Computed values

LiBaAuSb₂ (P4/nmm) by DFT (PBEsol) → electrical resistivity at 300 K 39.8 μΩ·cm